| formula | space group | method | remark | result |
|---|---|---|---|---|
| monoclinic Rb2MgPu2Se6 | C2/m | HSE06 | - | theoretical least direct gap 1.35 eV |
| Rb2SbB3O8 | P21/c | HSE06 | - | theoretical least direct gap 5.75 eV; theoretical band gap with spin-orbit coupling 5.68 eV; theoretical least direct gap with spin-orbit coupling 5.76 eV |
| trigonal SrMg2Bi2 | P-3m1 | HSE06 | - | theoretical least direct gap 1.13 eV; theoretical band gap with spin-orbit coupling 0.48 eV; theoretical least direct gap with spin-orbit coupling 0.48 eV |
| orthorhombic TlZnMoF6 | Imma | HSE06 | - | theoretical least direct gap 3.27 eV |
| BaNiRuO6 | C2 | HSE06 | - | theoretical least direct gap 1.32 eV |
| CsKTl2F4 | P2/m | HSE06 | - | theoretical least direct gap 4.05 eV; theoretical band gap with spin-orbit coupling 3.84 eV; theoretical least direct gap with spin-orbit coupling 3.84 eV |
| monoclinic NaSbPo2 | C2/c | HSE06 | - | theoretical least direct gap 0.14 eV; theoretical band gap with spin-orbit coupling 0.07 eV; theoretical least direct gap with spin-orbit coupling 0.11 eV |
| Mg2C3 | C2/m | r²SCAN | - | theoretical least direct gap 2.64 eV |
| orthorhombic RbKPuO4 | Cmcm | HSE06 | - | theoretical least direct gap 2.81 eV |
| LiEu2(CN2)I3 | Fd-3m | HSE06 | - | theoretical least direct gap 3.28 eV; theoretical band gap with spin-orbit coupling 2.98 eV |
| triclinic KSmHP3O10 | P-1 | r²SCAN | 4f levels left out | theoretical least direct gap 6.39 eV |
| monoclinic Cs2Gd4Cu4S9 | C2/m | HSE06 | - | theoretical least direct gap 1.75 eV |
| monoclinic Li2Ga2Te3Se | C2 | HSE06 | - | theoretical least direct gap 2.70 eV; theoretical band gap with spin-orbit coupling 2.42 eV; theoretical least direct gap with spin-orbit coupling 2.48 eV |
| monoclinic Na2DyTmTe4 | P2/m | HSE06 | 4f levels left out | theoretical least direct gap 1.79 eV; theoretical band gap with spin-orbit coupling 1.48 eV; theoretical least direct gap with spin-orbit coupling 1.48 eV |
| orthorhombic Na5VO4F2 | Amm2 | r²SCAN | - | theoretical least direct gap 4.34 eV |
| monoclinic Ba6Bi2SbN | P2_1/c | HSE06 | - | theoretical least direct gap 1.06 eV; theoretical band gap with spin-orbit coupling 0.86 eV; theoretical least direct gap with spin-orbit coupling 0.87 eV |